DFT results

## a Ge dangling bond (backed by two Si and one Ge) near the interface of SiO2 on relaxed Si0.5Ge0.5(001), 0.5 Å into the Si0.5Ge0.5 from interface 2, total charge 0, reaction: Ge• + HCl → Ge-Cl + H
HISS + transition-state theory with a kT/h prefactor results
remark: one path at one site in one model; a route with other bond changes is lower; the released atom ends up bonded, not free; not checked against measurements
common logarithm of the forward rate coefficient in s⁻¹, with zero-point correction, at 125 °C: 4.2
common logarithm of the forward rate coefficient in s⁻¹, with zero-point correction, at 400 °C: 8.0
log10 k_−1 (k_−1 in s⁻¹, reverse step, ZPE-corrected) at 125 °C: -3.4
log10 k_−1 (k_−1 in s⁻¹, reverse step, ZPE-corrected) at 400 °C: 3.5

## a Si dangling bond (backed by two Si and one Ge) near the interface of SiO2 on Si0.75Ge0.25(110) strained to Si, 0.8 Å into the Si0.75Ge0.25 from interface 2, total charge 0, reaction: Si• + HF → Si-F + H
LC-ωPBE + transition-state theory with a kT/h prefactor results
remark: one path at one site in one model; the released atom ends up bonded, not free; not checked against measurements
common logarithm of the forward rate coefficient in s⁻¹, with zero-point correction, at 125 °C: -4.9
common logarithm of the forward rate coefficient in s⁻¹, with zero-point correction, at 400 °C: 2.6
log10 k_−1 (k_−1 in s⁻¹, reverse step, ZPE-corrected) at 125 °C: -4.6
log10 k_−1 (k_−1 in s⁻¹, reverse step, ZPE-corrected) at 400 °C: 2.8

## an N dangling bond (backed by three Ga) near the interface of Al2SiO5 on GaN(0001), 1.0 Å into the GaN from interface 2, the N face, (000-1), of GaN against Al2SiO5, total charge 0, reaction: N-H + H′2 → N-H′ + HH′
HSE06 + transition-state theory with a kT/h prefactor results
remark: one path at one site in one model; not checked against measurements
common logarithm of the forward rate coefficient in s⁻¹, with zero-point correction, at 125 °C: -14.1
common logarithm of the forward rate coefficient in s⁻¹, with zero-point correction, at 400 °C: -2.8
log10 k_−1 (k_−1 in s⁻¹, reverse step, ZPE-corrected) at 125 °C: -14.1
log10 k_−1 (k_−1 in s⁻¹, reverse step, ZPE-corrected) at 400 °C: -2.8

## •Si≡Si3 defect near the HfSiO$_4$/Si(001) interface, 0.5 Å into the Si from interface 2, the lower (001) face of Si against HfSiO4, total charge 0, reaction: Si-H + H′2 → Si-H′ + HH′
RPBE + transition-state theory with a kT/h prefactor results
remark: one path at one site in one model; the same calculation in HSE06 missed its lab check
common logarithm of the forward rate coefficient in s⁻¹, with zero-point correction, at 125 °C: -15.4
common logarithm of the forward rate coefficient in s⁻¹, with zero-point correction, at 400 °C: -3.6
log10 k_−1 (k_−1 in s⁻¹, reverse step, ZPE-corrected) at 125 °C: -16.3
log10 k_−1 (k_−1 in s⁻¹, reverse step, ZPE-corrected) at 400 °C: -4.1

## a Si dangling bond (backed by three O) near the interface of SiO2 on Si(001), 3.1 Å into the amorphous SiO2 from interface 1, total charge 0, reaction: Si-F + H2O → Si-OH + HF
r2SCAN + transition-state theory with a kT/h prefactor results
remark: one path at one site in one model; not checked against measurements
common logarithm of the forward rate coefficient in s⁻¹, with zero-point correction, at 125 °C: -3.7
common logarithm of the forward rate coefficient in s⁻¹, with zero-point correction, at 400 °C: 3.3
log10 k_−1 (k_−1 in s⁻¹, reverse step, ZPE-corrected) at 125 °C: 1.2
log10 k_−1 (k_−1 in s⁻¹, reverse step, ZPE-corrected) at 400 °C: 6.2

## a Ga dangling bond (backed by three N) near the interface of SiO2 on the polar faces of Al0.25Ga0.75N, 0.6 Å into the Al0.25Ga0.75N from interface 1, the metal face, (0001), of Al0.25Ga0.75N against SiO2, total charge 0, reaction: among the atoms of Ga• + H2O, a step that breaks Ga-O and O-H and forms Al-O, Ga-H, Ga-O and Ga-O
HSE06 + transition-state theory with a kT/h prefactor results
remark: one path at one site in one model; a more direct path may be much lower; an end point may not be fully relaxed; may include a change elsewhere in the stack; more than one step, with one saddle converged; the reactants have a lower arrangement; not checked against measurements
common logarithm of the forward rate coefficient in s⁻¹, with zero-point correction, at 125 °C: -7.5
common logarithm of the forward rate coefficient in s⁻¹, with zero-point correction, at 400 °C: 1.1

## C DB with three Si nearest neighbours near the interface of SiO$_2$/4H-SiC, polar faces, 0.8 Å into the 4H-SiC from interface 2, the C face, (000-1), of 4H-SiC against SiO2, total charge -1, reaction: C-H → bare C + H in a nearby bond
r2SCAN + transition-state theory with a kT/h prefactor results
remark: one path at one site in one model; the bonds that change differ from those named; the same calculation in HSE06 missed its lab check
common logarithm of the forward rate coefficient in s⁻¹, with zero-point correction, at 125 °C: -21.1
common logarithm of the forward rate coefficient in s⁻¹, with zero-point correction, at 400 °C: -7.0
log10 k_−1 (k_−1 in s⁻¹, reverse step, ZPE-corrected) at 125 °C: -11.5
log10 k_−1 (k_−1 in s⁻¹, reverse step, ZPE-corrected) at 400 °C: -1.3

## As_2O≡Ga• defect near the interface of Al$_2$O$_3$ on cation-ended In$_{0.5}$Ga$_{0.5}$As(001), 0.5 Å into the In0.5Ga0.5As from interface 1, the upper cation-terminated (001) face of In0.5Ga0.5As against Al2O3, total charge 0, reaction: among the atoms of Ga• + NH3, a step that breaks N-H and forms Ga-H and Al-O
HISS + transition-state theory with a kT/h prefactor results
remark: one path at one site in one model; a more direct path may be much lower; an end point may not be fully relaxed; not checked against measurements
common logarithm of the forward rate coefficient in s⁻¹, with zero-point correction, at 125 °C: -7.5
common logarithm of the forward rate coefficient in s⁻¹, with zero-point correction, at 400 °C: 1.0

## unsaturated Ge bond with Ge_2Si back-bonds near the SiO$_2$/Si$_{0.25}$Ge$_{0.75}$(001) interface, Si$_{0.25}$Ge$_{0.75}$ being strain-free, 0.5 Å into the Si0.25Ge0.75 from interface 2, total charge 0, reaction: Ge-H + H2O → Ge-OH + H2
RPBE + transition-state theory with a kT/h prefactor results
remark: one path at one site in one model; not checked against measurements
common logarithm of the forward rate coefficient in s⁻¹, with zero-point correction, at 125 °C: -10.1
common logarithm of the forward rate coefficient in s⁻¹, with zero-point correction, at 400 °C: -0.5